Computed values

TiBaAs2O8 (space group P-3, trigonal), (0001)-plane biaxial strain: +1.5% | HSE06 | volume 15 Å³ per atom
SnSeTe (space group C2/m) | HSE06 (remark: doubtful: it includes the strain energy of another functional's geometry) | formation energy -0.1 eV per atom
TiNb2HfO8 (space group P2/m, monoclinic) | PBEsol (remark: doubtful) | formation energy -3.0 eV per atom
GeS2 (germanium disulphide) (space group Ibam, orthorhombic) | LDA | hole mass (harmonic mean over directions) 2.002 m_e
SnReMo2S8 (space group Pmm2, orthorhombic), Pmm2 ordering, 57% unlike pairs | r²SCAN | computed band gap 0.0 eV
InSbSTe2 (space group Imm2) | HSE06 (remark: doubtful: it includes the strain energy of another functional's geometry) | formation energy -0.1 eV per atom
AlGa5N2P4 (space group P3m1, trigonal) | PBEsol | formation energy -0.3 eV per atom
HfSi5N8 (space group I-4), +3% biaxial strain in the (001) plane, other dimensions held | evGW0@r2SCAN | computed band gap 4.8 eV